Q: What does DFT-r2SCAN give for LaYRhPd [Amm2, No. 38]?
A: The plasma energy ħω_p is 3.99 eV, the r.m.s. Fermi speed is 4.82 ×10⁵ m/s, the figure of merit ρ_0λ is 15.6 ×10⁻¹⁶ Ω m², the plasma frequency along the direction where it is lowest is 3.34 eV, the plasma frequency along the direction where it is highest is 4.44 eV and the best-axis ρλ is 13.5 ×10⁻¹⁶ Ω m².

Task: estimate the DFT-r2SCAN result for cubic Laves phase SrAl2.
Answer: plasma energy ħω_p 5.39 eV, r.m.s. Fermi speed 7.76 ×10⁵ m/s and figure of merit ρ_0λ 13.4 ×10⁻¹⁶ Ω m²

Task: estimate the DFT-r2SCAN result for YPd3O6 [Cmmm, No. 65].
Answer: plasma energy ħω_p 1.75 eV, r.m.s. Fermi speed 3.17 ×10⁵ m/s, figure of merit ρ_0λ 58.6 ×10⁻¹⁶ Ω m², plasma frequency along the direction where it is lowest 0.44 eV, plasma frequency along the direction where it is highest 2.91 eV and best-axis ρλ 21.8 ×10⁻¹⁶ Ω m²

Q: What does r2SCAN+U give for CaLaBiFeO6 [Pc, No. 7]?
A: The plasma energy ħω_p is 0.80 eV, the r.m.s. Fermi speed is 2.30 ×10⁵ m/s, the figure of merit ρ_0λ is 181 ×10⁻¹⁶ Ω m², the plasma frequency along the direction where it is lowest is 0.75 eV, the plasma frequency along the direction where it is highest is 0.83 eV and the best-axis ρλ is 166 ×10⁻¹⁶ Ω m².